| Compound | Functional | Result |
|---|---|---|
| P41212 TeO2(101) on P63mc AlN(10-10) | r2SCAN+rVV10 with HSE06 band edges | valence band step from AlN to TeO2 -0.899 eV; conduction band step from AlN to TeO2 -2.42 eV |
| cubic KMgF3 (100) on cubic SrSe (100) | r2SCAN+rVV10 | work of separation 0.459 J m⁻²; d_min (film–substrate) 2.61 Å; interface dipole potential step ΔV -0.336 eV |
| antiperovskite Ti3AlN (100) on cubic KMgF3 (100) | r2SCAN+rVV10 | d_min (film–substrate) 2.10 Å; interface dipole potential step ΔV 1.78 eV |
| cubic BaO (100)/tetragonal Sr2TiO4 (001) stack | r2SCAN+rVV10 with HSE06 band edges | valence band step from Sr2TiO4 to BaO 0.629 eV; conduction band step from Sr2TiO4 to BaO 0.321 eV |